Calculated properties

With r2SCAN, we obtain for CsCl-type CoSi (space group Pm-3m) a formation energy per atom of -0.35 eV/atom. Experiment gives CoSi (P213) a formation enthalpy of -100.4 kJ/mol (298 K). Calculations on SnTiSr2O6 (space group Fm-3m) (biaxially strained by +1% in the (110) plane) with PBE yield a density ρ of 5.513 g/cm^3, a ⟨dNN⟩ of 2.153 Å, a minimum distance from O to its nearest neighbors of 1.969 Å, a first-shell O bond distance (max.) of 2.075 Å and a (110) out-of-plane strain of -0.671 %.